Computed values

ScAgSeTe (R-3m); PET-OMat-S (machine-learned potential); enthalpy of formation -0.9 eV/atom
Zr3NbZn2 (P4/mmm); DFT (PBEsol); electrical resistivity at 300 K 41 uOhm cm
Co3PtMn4 (Im-3m); hybrid DFT (HSE06); magnetic moment per atom 2.7 μ_B/atom
BiSb3S4Se2 (Cm); r2SCAN+D3(BJ); average volume per atom 26 A^3/atom
ordered Zr0.5Ti0.5Cu2In (P4/mmm); PET-OMat-S (machine-learned potential); average volume per atom 16 A^3/atom
K2IClF2 (I4mm); r2SCAN0; average volume per atom 25 A^3/atom
L10 ZnPt (P4/mmm); SCAN; mean density of states in a window of roughly ±0.4 eV centred on EF 0.208 states/eV per atom
Ga5Sb3N6As2 (P3m1), fixed Ga5Al3N6As2 cell; HSEsol; mean density of states in a window of roughly ±0.4 eV centred on EF 0.139 states/eV per atom
AlBN2 (Pmn21), under biaxial strain of -1.5% in the (001) plane; hybrid DFT (HSE06); calculated smallest valence-to-conduction band gap at the same k-point 6.301 eV
ordered Ba0.25Sr0.5Ca0.25O (Cmmm), (001) in-plane biaxial strain of -2.4%, no out-of-plane cell relaxation; DFT (r2SCAN) (remark: without LO-TO splitting); highest-frequency Γ mode without LO–TO splitting 460 cm^-1
Ra2LaRuO6 (Fm-3m); hybrid DFT (HSE06) (remark: not the ground state; doubtful: two programs disagree under PBEsol); largest local magnetic moment (spin contribution) 1.880 μ_B
ordered CdS0.5Se0.5 (Pmc21); DFT (PBEsol); enthalpy of formation -0.6 eV/atom
Ba2ZrSnO6 (Fm-3m); SevenNet-0 (machine-learned potential) (remark: doubtful: the cell and its end members may not have kept one structure); mixing energy relative to BaSnO3 and BaZrO3 in the Pm-3m structure -30.13 meV atom⁻¹
PdGeS2Se (C2/m); DFT-LDA (remark: doubtful: it includes the strain energy of another functional's geometry); enthalpy of formation -0.4 eV/atom
Hf3Fe2Ni (P4/mmm), uniaxial [100] strain of +3%, laterally clamped; DFT (r2SCAN); mean density of states in a window of roughly ±0.2 eV centred on EF 0.805 states/eV per atom; σ_uniaxial (tensile > 0) 8.434 GPa
ordered Ba0.25Sr0.75NiSi (I4mm); N12; mean density of states in a window of roughly ±0.4 eV centred on EF 0.684 states/eV per atom
BaCd2AuZn (I4mm), fixed BaMg2AuZn cell; DFT (r2SCAN); ρph(300 K) in the ab plane 26.58 uOhm cm; phonon-limited resistivity along the c axis at 300 K 32.53 uOhm cm; λep 0.662; mean free path of electrons at 300 K 5.282 nm
ordered CaS0.75Se0.25 (Pm-3m); DFT (PBEsol); lowest ω_opt(Γ) (< 0 if imaginary) 98.16 cm^-1; average lattice thermal conductivity at 300 K 14.22 W m⁻¹ K⁻¹; κl,avg (300 K, no isotope scattering) 14.86 W m⁻¹ K⁻¹
TlCu3S2 (C2/m); DFT (PBEsol) (remark: without LO-TO splitting); highest-frequency Γ mode without LO–TO splitting 332 cm^-1
BaAl2H2 (P-3m1); hybrid DFT (HSE06); lowest ω_opt(Γ) (< 0 if imaginary) 132.4 cm^-1
zinc-blende indium bismuthide; r2SCAN+D3(BJ); enthalpy of formation -0.1 eV/atom
zinc tin arsenide (ZnSnAs2) (R3m); DFT-LDA (remark: doubtful: it includes the strain energy of another functional's geometry); enthalpy of formation -0.1 eV/atom; vs measured: ZnSnAs2 (I-42d): formation enthalpy -58.6 kJ/mol, or -0.152 eV/atom
ordered In0.25Al0.75P (Cm); DFT (r2SCAN); lowest ω_opt(Γ) (< 0 if imaginary) 78.00 cm^-1
Sr2Cu2ZrSe5 (C2/m); MACE-MPA-0 (machine-learned potential); bulk modulus B 44 GPa